First-principles data

DFT (PBEsol) run on Al4 La1 Rh1 Si2 [P4/mmm] finished: phonon-limited resistivity at 300 K along the best direction = 28.15 μΩ cm, ratio of the highest to the lowest resistivity by direction = 1.69, phonon-limited resistivity at 77 K by Ziman's formula = 4.45 μΩ cm, rise of the phonon-limited resistivity with temperature at 300 K = 0.38 % per K, Drude lifetime of the electrons at 300 K = 10.7 fs, plasma energy in PBEsol = 3.75 eV
DFT (PBEsol) run on Ge4 La1 Na1 [P-3m1] finished: phonon-limited resistivity at 300 K along the best direction = 40.24 μΩ cm, ratio of the highest to the lowest resistivity by direction = 4.13, phonon-limited resistivity at 77 K by Ziman's formula = 9.32 μΩ cm, rise of the phonon-limited resistivity with temperature at 300 K = 0.36 % per K, Drude lifetime of the electrons at 300 K = 33.5 fs, plasma energy in PBEsol = 1.65 eV
DFT (PBEsol) run on Ca3 Cd2 In1 [P4/mmm] finished: phonon-limited resistivity at 300 K along the best direction = 16.65 μΩ cm, ratio of the highest to the lowest resistivity by direction = 1.25, phonon-limited resistivity at 77 K by Ziman's formula = 4.05 μΩ cm, rise of the phonon-limited resistivity with temperature at 300 K = 0.34 % per K, Drude lifetime of the electrons at 300 K = 8.8 fs, plasma energy in PBEsol = 5.59 eV
DFT (PBEsol) run on Lu1 Sb1 Te1 [P4/nmm] finished: phonon-limited resistivity at 300 K along the best direction = 14.36 μΩ cm, ratio of the highest to the lowest resistivity by direction = 10.11, resistivity at 300 K of a square wire 8 nm wide = 46.9 μΩ cm
DFT (PBEsol) run on half-Heusler MgPdSb finished: phonon-limited resistivity at 300 K along the best direction = 10.00 μΩ cm, ratio of the highest to the lowest resistivity by direction = 1.00, phonon-limited resistivity at 77 K by Ziman's formula = 1.77 μΩ cm, rise of the phonon-limited resistivity with temperature at 300 K = 0.355 % per K, Drude lifetime of the electrons at 300 K = 12.7 fs, plasma energy in PBEsol = 6.21 eV
DFT (r2SCAN) run on MoSi2-type Hf2Cu [I4/mmm] finished: phonon-limited resistivity at 300 K along the best direction = 27.77 μΩ cm, ratio of the highest to the lowest resistivity by direction = 1.40, phonon-limited resistivity at 77 K by Ziman's formula in r2SCAN = 5.98 μΩ cm, rise of the phonon-limited resistivity with temperature at 300 K in r2SCAN = 0.35 % per K, Drude lifetime of the electrons at 300 K in r2SCAN = 12.7 fs, plasma energy in r2SCAN = 3.54 eV
DFT (PBEsol) run on Hf2CS MAX phase [P63/mmc] finished: phonon-limited resistivity at 300 K along the best direction = 10.43 μΩ cm, ratio of the highest to the lowest resistivity by direction = 1.74, phonon-limited resistivity at 77 K by Ziman's formula = 1.37 μΩ cm, rise of the phonon-limited resistivity with temperature at 300 K = 0.42 % per K, Drude lifetime of the electrons at 300 K = 33.4 fs, plasma energy in PBEsol = 3.47 eV
DFT (r2SCAN) run on NaMg2PdPt2 [P4/mmm] finished: phonon-limited resistivity at 300 K along the best direction = 3.49 μΩ cm, ratio of the highest to the lowest resistivity by direction = 2.33, phonon-limited resistivity at 77 K by Ziman's formula in r2SCAN = 0.89 μΩ cm, rise of the phonon-limited resistivity with temperature at 300 K in r2SCAN = 0.349 % per K, Drude lifetime of the electrons at 300 K in r2SCAN = 25.4 fs, plasma energy in r2SCAN = 6.69 eV
DFT (PBEsol) run on MgNiGe [P4/nmm] finished: phonon-limited resistivity at 300 K along the best direction = 14.72 μΩ cm, ratio of the highest to the lowest resistivity by direction = 1.15, phonon-limited resistivity at 77 K by Ziman's formula = 2.70 μΩ cm, rise of the phonon-limited resistivity with temperature at 300 K = 0.36 % per K, Drude lifetime of the electrons at 300 K = 9.4 fs, plasma energy in PBEsol = 5.81 eV
DFT (PBEsol) run on Ca1 Sn1 Zn1 [P63mc] finished: phonon-limited resistivity at 300 K along the best direction = 21.79 μΩ cm, ratio of the highest to the lowest resistivity by direction = 2.22
DFT (PBEsol) run on tetragonal WSi2 finished: phonon-limited resistivity at 300 K along the best direction = 8.39 μΩ cm, ratio of the highest to the lowest resistivity by direction = 1.48, phonon-limited resistivity at 77 K by Ziman's formula = 1.07 μΩ cm, rise of the phonon-limited resistivity with temperature at 300 K = 0.41 % per K, Drude lifetime of the electrons at 300 K = 58.8 fs, plasma energy in PBEsol = 2.79 eV [measured: plasma energy = 1.8 eV (along c, optical)]
DFT (PBEsol) run on C2 Ga1 Nb3 [R3m] finished: phonon-limited resistivity at 300 K along the best direction = 40.35 μΩ cm, ratio of the highest to the lowest resistivity by direction = 2.22, phonon-limited resistivity at 77 K by Ziman's formula = 4.37 μΩ cm, rise of the phonon-limited resistivity with temperature at 300 K = 0.46 % per K, Drude lifetime of the electrons at 300 K = 14.2 fs, plasma energy in PBEsol = 2.64 eV